Computed values

CdSnMgO3 [No. 99], P = 2 GPa
functional: r2SCAN
remark: doubtful
conduction-band effective mass: 0.40 m₀

BaSrHf2O6 [No. 123], -1% (001) biaxial strain
functional: PBE
conduction-band effective mass: 0.48 m₀

Ba2NF [No. 164]
functional: PBE
conduction-band effective mass: 0.68 m₀

Ta2O5 [No. 25], +0.5% axial strain in the [001] direction
functional: r2SCAN
conduction-band effective mass: 0.59 m₀

Sc4InN5 [R-3m]
functional: r2SCAN
conduction-band effective mass: 0.41 m₀

AlB7N8 [No. 187], P = 1.5 GPa
functional: optB88-vdW
conduction-band effective mass: 0.60 m₀

Zr2GeSiO8 [No. 115], +1.5% (100) biaxial strain
functional: LDA
conduction-band effective mass: 0.72 m₀

Mg3Se2S [No. 36], ε_biax = +1.5% in the (010) plane, all other strains zero
functional: PBEsol
conduction-band effective mass: 0.21 m₀

Li2TaNbO6 [Fm-3m], at 7.5 GPa
functional: mBJ
remark: doubtful
conduction-band effective mass: 0.52 m₀

Sc2CaHfO6 [No. 148], P = 3 GPa
functional: rSCAN
remark: doubtful
conduction-band effective mass: 1.41 m₀

AlBN2 [No. 187], P = 2 GPa
functional: MS2
conduction-band effective mass: 0.64 m₀

CSi3O8 [No. 156]
functional: RPBE
conduction-band effective mass: 0.75 m₀

ZrSiC2 [P3m1]
functional: GLLB-SC
remark: doubtful
conduction-band effective mass: 1.05 m₀

Ba2SnGeF8 [P4mm]
functional: r2SCAN+SOC
remark: doubtful: the result may have an error that comes from the set-up or the analysis
conduction-band effective mass: 0.67 m₀

W2MoO9 [Cmmm]
functional: PBE
remark: doubtful: the gap is so narrow that the bands may be inverted
conduction-band effective mass: 0.23 m₀

SiC [No. 186], ε_biax = +1% in the (0001) plane, all other strains zero
functional: PBEsol
conduction-band effective mass: 0.48 m₀
lab value: unstrained SiC (α, P63mc): electron mass 0.6 m_e (averaged effective mass)

Rb2Mg2SbBi [No. 99]
functional: PBEsol+D3
conduction-band effective mass: 0.10 m₀

In3BN4 [No. 156]
functional: r2SCAN
conduction-band effective mass: 0.07 m₀

K3TaNb2O9 [Cm], +2% biaxial strain in the (100) plane
functional: PBEsol
conduction-band effective mass: 0.61 m₀

InGa2AlS6 [No. 146]
functional: PBEsol+D3(BJ)
conduction-band effective mass: 0.11 m₀

W2Mo2S7Se [No. 6], -0.5% (001) biaxial strain
functional: GFN1-xTB (tight binding)
conduction-band effective mass: 0.83 m₀

Ag6AsPS6 [No. 146], +2.4% axial strain in the [0001] direction
functional: r2SCAN
conduction-band effective mass: 0.48 m₀

Mo4Se5S3 [No. 8], ε = +1% along [010], all other strain components zero
functional: GFN1-xTB (tight binding)
conduction-band effective mass: 0.91 m₀

YScGaN3 [P3m1], +2% uniaxial strain along [11-20], other dimensions held
functional: revPBE
remark: doubtful
conduction-band effective mass: 0.36 m₀